{"formula": "H at an interstitial site in amorphous In-Sn oxide (In:Sn = 5:1 at. ratio)", "case": "N = 155 atoms, sample 3", "xc": "r²SCAN + transition-state theory", "remark": "a learned potential made the glass; not checked against measurements", "ratio of the proton's diffusivity to the deuteron's (at 100 °C)": 2.3, "ratio of the proton's diffusivity to the deuteron's (at 200 °C)": 1.8, "ratio of the proton's diffusivity to the deuteron's (at 300 °C)": 1.6, "ratio of the proton's diffusivity to the deuteron's (at 400 °C)": 1.5}
{"formula": "InAlP2", "sg": "P-4m2", "case": "tantalum-for-aluminum substitution (TaAl)", "xc": "G0W0@r²SCAN + r²SCAN relaxation energies", "remark": "spin-orbit coupling matters here, and is left out; less sure for a partly filled d or f shell; not converged with the cell's size; not checked against measurements", "transition level above valence band (+2/+1) [eV]": 0.74}
{"formula": "the gas-phase protolysis Mo((CH3)3CN)2Cl2 + N2H4 → Mo((CH3)3CN)2(NH2NH)Cl + HCl", "xc": "PBE0-D3(BJ)//ωB97X-D3(BJ)", "remark": "the same calculation in ωB97M-V missed its lab check on activation energies", "transition-state enthalpy at 298 K (relative to the separated reactants, singlet path, step 2 of 2) [kJ/mol]": 21.5}
{"formula": "monoclinic ZrO2", "sg": "P21/c", "case": "silicon-for-zirconium substitution adjacent to a carbon-for-oxygen substitution (SiZr–CO), charge +1, spin 1/2, on the O site with 4 Zr at a mean 2.21 Å, about C1 symmetry, nucleus: Si with 3 O at 1.64 to 1.67 Å and 1 C at 1.86 Å, part of the defect, 1.86 Å from the atom with the most spin", "xc": "DFT-HSE06", "remark": "this charge is never the stable one", "net spin on the atom (in its Voronoi cell) [electrons]": 0.026, "net s spin on the atom (in its PAW sphere) [electrons]": -0.004, "net p spin on the atom (in its PAW sphere) [electrons]": 0.001, "net d spin on the atom (in its PAW sphere) [electrons]": 0.009}
{"formula": "α-cristobalite SiO2(101) with a single-silanol surface concentration of 4.9 × 10¹⁴ cm⁻²", "case": "reaction Zn-O-H* + LaCp3 → Zn-O-La(C5H5)2* + CpH (next cycle's ligand exchange; following O-H* + ZnMe2 → O-ZnMe* + CH4 and then O-ZnMe* + H2O → O-Zn(OH)* + CH4; the grafted Zn is bonded to one O and one OH of the surface), A_cell = 1.63 nm²", "xc": "transition-state theory on HSE06-D3(BJ)//r²SCAN+rVV10 with a ωB97M-V cluster correction", "remark": "r2SCAN+rVV10 missed its lab check on barriers; other bonds change too", "log10 of the rate constant of crossing the barrier in s⁻¹ (from the adsorbed state, 100 °C)": 7.4, "log10 of the rate constant of crossing the barrier in s⁻¹ (from the adsorbed state, 200 °C)": 8.6, "log10 of the rate constant of crossing the barrier in s⁻¹ (from the adsorbed state, 300 °C)": 9.4, "log10 of the rate constant of crossing the barrier in s⁻¹ (from the adsorbed state, 400 °C)": 9.9}
{"formula": "amorphous indium zinc oxide with an atomic In:Zn ratio of 5:1", "case": "O atom (bonded to 3 In at 2.08 to 2.12 Å), no defects, quench #6", "xc": "HSE06 on r²SCAN geometries", "remark": "such values missed their lab check; a learned potential made the glass", "quadrupole coupling C_Q of ¹⁷O [MHz]": 4.38}
{"formula": "adsorbate-free Cu(111)", "case": "As atom (bonded to 3 N, and to Cu of the surface) of intact adsorbed As(NMe2)3, surface coverage 1.14 nm⁻²", "xc": "PBEsol ΔSCF on r²SCAN+rVV10 geometries", "remark": "not checked against measurements", "core-level As 3d5/2 binding-energy shift (relative to As bonded to 3 N in gaseous As(NMe2)3, after adding the adsorbate-free surface's work function) [eV]": -0.06}
{"formula": "V_Ga near the interface of Al2O3 with the As-terminated (001) face of In0.5Ga0.5As", "case": "5.4 Å into In0.5Ga0.5As from interface 2, lower As-terminated (001) In0.5Ga0.5As against Al2O3, site bonded to 4 As", "xc": "DFT-HSE06", "remark": "one site in one model; the defect moves or rebonds away from this site; includes a wider rearrangement of the stack; this method missed its lab check", "effective correlation energy U (charge -1) [eV]": 0.63, "effective correlation energy U (charge -2) [eV]": -0.26}